Crystal & Space group & Case & Functional & Remark & Only stable charge [e] \\
\hline
B1 lead sulfide & - & interstitial Pd (Pd_i) & DD-RSH-CAM & a lower state may be missing; a further charge may be stable; this method missed its lab check & 0.00 \\
ordered Ga0.5Al0.5Sb & P-4m2 & In-for-Al substitution (In_Al), an ordered alloy & r2SCAN+rVV10 with HSE06 band edges & - & 0.00 \\